First-principles data

formula & space group & case & functional & remark & result \\
\hline
WC-type RuB & - & v_{Ru} (q = 0) & r2SCAN with the RPA's correction & - & RPA-corrected E_f(V_Ru) 3.85 eV \\
CdSiAsP & Cc & - & the study of doping limits (r2SCAN, against HSE06's band edges) & - & Fermi-level limit for hole doping, measured upward from the top of the valence band -0.17 eV; n-type Fermi-level limit below EC 0.11 eV \\
La₄MgMo₂O₁₂ & P-1 & element: O & r2SCAN+U & - & energy to create one oxygen vacancy on a crystal facet 4.41 eV \\
Nb6AuIn & Pm-3 & - & DFT-r2SCAN & - & theoretical density 9.93 g/cm3; decomposition energy (negative if stable) 34 meV per atom; energy of cohesion 5.63 eV atom⁻¹; density of states at the Fermi level 1.50 per eV per atom \\
SmRhIn & P-62m & - & DFT-r2SCAN & - & formation energy of the most stable exchange antisite pair 1.52 eV \\
ZnAlON & Pmc2₁ & (010) slab & DFT-r2SCAN & - & VBM depth below vacuum 5.72 eV \\
Mg₃Ga₂Se₆ & R3 & - & r2SCAN+rVV10 & - & bulk modulus 37 GPa \\
Lu₈Y₇GaO₁₆(O₂)₈ & Cm & - & DFT-r2SCAN & - & average volume per atom 12.3 Å³ per atom \\
Pt₅ZnSi & P4/mmm & v_{Pt} (q = 0) & r2SCAN with the RPA's correction & - & RPA-corrected E_f(V_Pt) 1.22 eV \\
Ca3Pd3In & Cmcm & - & DFT-r2SCAN & - & average volume per atom 23.3 Å³ per atom \\
TaV₅C₄ & C2/m & (11-1) slab & DFT-r2SCAN & - & γ_surf 2.61 J m-2 \\
Hf₂TiO₆ & P2₁/c & (31-1) slab & r2SCAN+rVV10 & - & VBM depth below vacuum 6.97 eV \\
BaAu2O4 & I41/a & - & DFT-r2SCAN & - & modulus of rigidity 34 GPa; Young's modulus of elasticity 92 GPa \\
Pd₅Sn₂ & Ibam & - & DFT-r2SCAN & - & formation energy per atom -0.49 eV atom⁻¹ \\
Sc₃ReO & Cmcm & - & DFT-r2SCAN & - & modulus of rigidity 58 GPa; Young's modulus of elasticity 152 GPa \\
MgRu₂O₆ & P4₂/mnm & Nᵢ & DFT-r2SCAN & - & N–host binding energy for a single guest atom -3.69 eV; volume change on inserting one N atom 10.7 Å³; change in total magnetic moment of the cell on adding one N atom 1 μB \\
TaB & I4₁/amd & - & DFT-r2SCAN & - & total magnetic moment per atom 0.00 μB per atom \\
Fe4GaAl3 & Pmmm & - & DFT-r2SCAN & - & theoretical density 6.08 g/cm3; decomposition energy (negative if stable) -6 meV per atom; energy of cohesion 4.26 eV atom⁻¹; density of states at the Fermi level 0.22 per eV per atom \\
Y5Te4Se & I4/m & (310) surface & r2SCAN+rVV10 & - & γ_surf 0.65 J m-2 \\
Hg2CdTeSe2 & Cmc21 & (100) surface & r2SCAN+rVV10 & - & γ_surf 0.26 J m-2 \\
Ca₁₆TiSn₁₅O₄₈ & P-1 & - & r2SCANh & - & formation energy per atom -2.56 eV atom⁻¹ \\
TbBiSe₃ & R3m & - & r2SCAN+D4 & 4f moments left out & total magnetic moment per atom 0.00 μB per atom \\
CoAl3 & C2/m & interstitial C & DFT-r2SCAN & - & C–host binding energy for a single guest atom -2.01 eV; volume change on inserting one C atom -0.9 Å³; change in total magnetic moment of the cell on adding one C atom 0.00 μB \\
ReBe₁₆Sn₁₅As₃₂ & P-4 & - & DFT-r2SCAN & - & theoretical density 5.30 g/cm3; decomposition energy (negative if stable) 38 meV per atom; energy of cohesion 3.48 eV atom⁻¹ \\